Va_{Te}^{0} (next to 2 Cd and 2 Hg) in CdHg4Se3Te2 (Cm) (30-atom supercell, referenced to the pure elements) was studied in r2SCAN, where its formation energy equals 1.51 eV.